Computed values

Formula	Space group	Case	Theory	Remark	Result
TaWS2Te2	P-6m2, #187	-	r²SCAN+D3(BJ)	doubtful: a reported test of magnetic order or of stability may not show what is said of it	near-Fermi-level density of states (DOS, window half-width ≈ 0.4 eV) 0.625 states/eV per atom
PbO2	Pnma	Cd substituting for Pb, 6.25% Cd	GGA-PBEsol	-	near-Fermi-level density of states (DOS, window half-width ≈ 0.4 eV) 0.679 states/eV per atom
FePt6Ni5	Cmmm, #65	neutral V(Pt) center (next to 1 Fe, 7 Ni and 4 Pt), 36-atom simulation cell	GGA-PBEsol	-	near-Fermi-level density of states (DOS, window half-width ≈ 0.4 eV) 1.312 states/eV per atom; spin polarization near the Fermi level -29.15 %; total spin moment per cell 24.68 μB; highest spin magnetic moment among all atomic sites 3.097 μB
V2Ni13	P-1, #2	neutral v(Ni) center (site 4 of 7), 30-atom simulation cell	HSE12s	-	near-Fermi-level density of states (DOS, window half-width ≈ 0.4 eV) 0.685 states/eV per atom
Ba2AuIn4Ge3	C222, #21	Sb(Ge) center (4-fold site), 1 in every 9 substituted	GGA-PBEsol	-	near-Fermi-level density of states (DOS, window half-width ≈ 0.4 eV) 0.393 states/eV per atom
Ti6IrPd	Pm-3, #200	Cu(Ir) center, 1 in every 4 substituted	HISS	-	near-Fermi-level density of states (DOS, window half-width ≈ 0.4 eV) 0.750 states/eV per atom
NiCu7Zn4	P-1, #2	neutral V(Zn) center (site 2 of 2), 24-atom simulation cell	BEEF-vdW	-	near-Fermi-level density of states (DOS, window half-width ≈ 0.4 eV) 0.346 states/eV per atom
V5SeS3	Cm, #8	-	HISS	-	near-Fermi-level density of states (DOS, window half-width ≈ 0.4 eV) 0.370 states/eV per atom
CaCr2B6	Immm, #71	Fe(Cr) center, 1 in every 6 substituted	MS1	doubtful: the average over energy may be far from the value at the Fermi level itself, and can even change the other way	near-Fermi-level density of states (DOS, window half-width ≈ 0.4 eV) 0.377 states/eV per atom
TiW2Mo4Al	R-3m, #166	neutral Al(Ti) center, 32-atom simulation cell	r²SCAN+rVV10+SOC	-	near-Fermi-level density of states (DOS, window half-width ≈ 0.4 eV) 0.782 states/eV per atom
Zr14ReTe12	I4/m, #87	-	TM	-	near-Fermi-level density of states (DOS, window half-width ≈ 0.4 eV) 0.625 states/eV per atom
Mn5Ir	P-62m, #189	Zn(Mn) center (next to 2 Ir and 10 Mn), 1 in every 30 substituted	MS-B86bl	-	near-Fermi-level density of states (DOS, window half-width ≈ 0.4 eV) 1.191 states/eV per atom
HfCuGaAl	Pmmm, #47	Zn(Ga) center, 1 in every 8 substituted	HISS	-	near-Fermi-level density of states (DOS, window half-width ≈ 0.4 eV) 0.264 states/eV per atom
MnGa12	Im-3, #204	-	HSE12s	-	near-Fermi-level density of states (DOS, window half-width ≈ 0.4 eV) 0.328 states/eV per atom; spin polarization near the Fermi level -3.93 %; highest spin magnetic moment among all atomic sites 4.015 μB
TaNbVN3	P3m1, #156	C(N) center (next to 3 Nb and 3 Ta), 8.33% C-doped	HLE17	-	near-Fermi-level density of states (DOS, window half-width ≈ 0.4 eV) 0.310 states/eV per atom
AuCu3-type TbTl3	-	Y(Tb) center, 25% Y-doped	LDA	not the ground state	near-Fermi-level density of states (DOS, window half-width ≈ 0.4 eV) 1.942 states/eV per atom; spin polarization near the Fermi level -75.74 %; total spin moment per cell 17.38 μB; highest spin magnetic moment among all atomic sites 5.760 μB
RuRh2Pt	I-4m2, #119	-	r²SCAN+SOC	-	near-Fermi-level density of states (DOS, window half-width ≈ 0.4 eV) 1.190 states/eV per atom
Sc4HfN4	I4/m, #87	Ta(Hf) center, 1 in every 4 substituted	r²SCAN	-	near-Fermi-level density of states (DOS, window half-width ≈ 0.4 eV) 0.345 states/eV per atom
CrGaAl2	I4/mmm, #139	Sb(Cr) center, 1 in every 8 substituted	GGA-PBEsol	-	near-Fermi-level density of states (DOS, window half-width ≈ 0.4 eV) 0.413 states/eV per atom; spin polarization near the Fermi level 3.06 %; total spin moment per cell 2.003 μB; highest spin magnetic moment among all atomic sites 2.140 μB
TiMnRuSn	F-43m, #216	-	AM05	-	near-Fermi-level density of states (DOS, window half-width ≈ 0.4 eV) 0.811 states/eV per atom; spin polarization near the Fermi level -70.23 %; highest spin magnetic moment among all atomic sites 1.065 μB
CaSc4Se5	C2/m, #12	-	GGA-PBEsol	-	near-Fermi-level density of states (DOS, window half-width ≈ 0.4 eV) 0.486 states/eV per atom
MgLa2Rh4Si3	P-4m2	neutral La interstitial, 30-atom cell	HISS	-	near-Fermi-level density of states (DOS, window half-width ≈ 0.4 eV) 0.349 states/eV per atom
BaOs4Sb12	Im-3, #204	-	SCAN+rVV10	-	near-Fermi-level density of states (DOS, window half-width ≈ 0.4 eV) 0.699 states/eV per atom
AuTeSe	P2/c, #13	neutral Au(Se) center, 24-atom simulation cell	GGA-PBEsol	-	near-Fermi-level density of states (DOS, window half-width ≈ 0.4 eV) 0.386 states/eV per atom